First-principles data

[r²SCAN+D3(BJ)] Al5In3Se8 in Cm (remark: doubtful): electron effective mass m* = 0.51 m_0
[GGA-PBEsol] YSc2Sb3 in I4/mmm, (100)-oriented surface, 8.4 Å film: surface energy per unit area = 1.1 J/m^2
[DFT-LDA] Ta5Mn in Cmmm (remark: doubtful: it includes the strain energy of another functional's geometry): formation enthalpy = 0.0 eV per atom
[r²SCAN+SOC] Hf3Si in Pm-3m (remark: doubtful: it includes the strain energy of another functional's geometry): formation enthalpy = -0.3 eV per atom
[HSE03] Hf2Zr2Al2C5 in Cm: DOS near E_F (about ±0.4 eV) = 0.279 states/eV per atom
[BEEF-vdW] Mn3SnN in Cmcm (remark: doubtful: it includes the strain energy of another functional's geometry): formation enthalpy = 0.0 eV per atom
[rSCAN] CaRuB in P4/nmm, neutral vacant boron site (VB), 24-atom cell, from the pure elements (remark: doubtful: it includes the strain energy of another functional's geometry): formation energy E_f = 2.8 eV
[rVV10] ZrTaSnSe6 in Cm, two-dimensional crystal, 1 layer: formation enthalpy = -0.7 eV per atom
[GGA-PBEsol] La4N2O, (11-20)-cut slab, about 9 Å thick (on the ordered crystal's own axes), with Gd for the outermost La: DOS near E_F (about ±0.2 eV) = 0.743 states/eV per atom, spin polarization near the Fermi level = -21.24 %, maximum local spin moment = 6.733 μ_B
[PBEsol+D3(BJ)] BiTe2 in C2/m (remark: doubtful: the gap is so narrow that the bands may be inverted): directionally averaged hole effective mass (harmonic mean) = 0.102 m_0
[r²SCAN+D3(BJ)-ATM] Ca4S3 in R-3m: formation enthalpy = -2.2 eV per atom
[HSE06 hybrid DFT] RuIr2Co in P4/mmm, (110) surface, 3.8 Å film: theoretical energy band gap = 0.0 eV
[r2SCAN meta-GGA] NiPtBi2 in P-3m1, (11-20)-oriented surface, 4.3 Å film: DOS near E_F (about ±0.2 eV) = 0.464 states/eV per atom
[BEEF-vdW] KNa4CuO2Se in P4/mmm, antimony substitutional on selenium (SbSe), 1 in 4: net spin magnetic moment per cell = 1 μ_B, maximum local spin moment = 0.253 μ_B
[DFT-LDA] monoclinic NaSbS2 in C2/c, (001) surface, 5.7 Å film (remark: doubtful: it includes the strain energy of another functional's geometry): surface energy per unit area = 0.3 J/m^2
[MACE-MPA-0 (machine-learned potential)] Ir2PdNi in R-3m, (11-20) surface, 5.4 Å film: surface energy per unit area = 2.3 J/m^2
[HSE06 hybrid DFT] TiMoC, (11-20)-cut slab, about 8 Å thick, with Al for the outermost Ti: work function Φ = 4.1 eV
[vdW-DF3-opt1] CsTlZn2Sb2 in P-3m1, (11-20) surface, 6.8 Å film (remark: doubtful: it includes the strain energy of another functional's geometry): surface energy per unit area = 0.4 J/m^2
[r²SCAN+SOC] Ga3AlP3As in Pmm2, (010)-oriented surface, 9.7 Å film (remark: doubtful: it includes the strain energy of another functional's geometry): surface energy per unit area = 0.9 J/m^2
[PET-MAD-S 1.6 (machine-learned potential)] TiRu3P2 in Pmc2_1: bulk modulus B = 205 GPa
[r2SCAN meta-GGA] hexagonal gadolinium trihydride in P-3c1: DOS near E_F (about ±0.4 eV) = 0.011 states/eV per atom, maximum local spin moment = 6.771 μ_B
[r2SCAN meta-GGA] NbAu2 in P6/mmm, rhenium substitutional on gold (ReAu), 5.56% Re: DOS near E_F (about ±0.4 eV) = 0.437 states/eV per atom
[MACE-MPA-0 (machine-learned potential)] GeSi9C2 in Pmm2, lead substitutional on silicon (PbSi) (site 2 of 9), 1 in 36 (remark: doubtful: it relaxed to a cell whose proportions differ from the given one's by over 8%): substitution energy E_sub = 1.6 eV
[HSE06 hybrid DFT] CdZnTe2 in P-4m2, mercury substitutional on zinc (HgZn), 1 in 8: substitution energy E_sub = 0.7 eV